Calculated properties

## HfTi2Ga3 (space group P-3m1, trigonal)
MS-B86bl results
remark: doubtful: it includes the strain energy of another functional's geometry
formation energy per atom: -0.4 eV atom⁻¹

## PbGe4SeTe4 (space group I4/mmm)
rev-vdW-DF2 results
formation energy per atom: -0.2 eV atom⁻¹